Computed values

a single Ru adatom on Ru(0001) with a quarter monolayer of S; r2SCAN+rVV10 (remark: functionals disagree on its spin; the added element's arrangement is assumed); Δz from the clean surface's topmost atom, at the saddle point of the hop with the lowest activation energy: 0.29 Å; q_Bader at the saddle point of the easiest hop: 0.21 e; abs(ms) of the adatom from Hirshfeld partitioning, saddle point of the lowest-barrier hop: 1.69 μB